With transition-state theory on HSE06-D3(BJ)//r2SCAN+rVV10, we obtain for bis(cyclopentadienyl)dimethylhafnium adsorbed on methylated amorphous SiO2 (a model of SiOCH), with 2.8 Si-CH3 and 1.4 OH per nm² (1.45 nm² cell) (remark: not checked against measurements; one patch of a glass that a learned potential made; the slab may have a lower form) an Arrhenius parameter Ea of molecular desorption at 250 °C of 0.76 eV, a 150 °C rate constant for desorption as the intact molecule, as log10(k/s⁻¹) of 8.9, a 250 °C rate constant for desorption as the intact molecule, as log10(k/s⁻¹) of 10.7, a 350 °C rate constant for desorption as the intact molecule, as log10(k/s⁻¹) of 11.8 and a 450 °C rate constant for desorption as the intact molecule, as log10(k/s⁻¹) of 12.6.